Simulation summary

Task: estimate the r2SCAN meta-GGA result for tetragonal Zn3AgPd4La2 in P-4m2.
Answer: 5d-projected local density of states at the Fermi level per eV per lanthanum atom 0.91, 4f-projected local density of states at the Fermi level per eV per lanthanum atom 0.091, 4d-projected local density of states at the Fermi level per eV per palladium atom 0.15, 4d-projected local density of states at the Fermi level per eV per silver atom 0.045 and 3d-projected local density of states at the Fermi level per eV per zinc atom 0.009

Task: estimate the r2SCAN meta-GGA result for orthorhombic Ga2CuCa in Cmcm.
Answer: 3d-projected local density of states at the Fermi level per eV per calcium atom 0.29, 3d-projected local density of states at the Fermi level per eV per copper atom 0.069, 4s-projected local density of states at the Fermi level per eV per gallium atom 0.048 and 4p-projected local density of states at the Fermi level per eV per gallium atom 0.28

Q: What does r2SCAN meta-GGA give for orthorhombic Zn4Au3Mg in Immm?
A: The 5d-projected local density of states at the Fermi level per eV per gold atom is 0.049 and the 3d-projected local density of states at the Fermi level per eV per zinc atom is 0.005.

Q: What does r2SCAN meta-GGA give for monoclinic Pt2Rh2Mo in C2/m?
A: The 4d-projected local density of states at the Fermi level per eV per molybdenum atom is 0.90, the 4d-projected local density of states at the Fermi level per eV per rhodium atom is 1.22 and the 5d-projected local density of states at the Fermi level per eV per platinum atom is 0.81.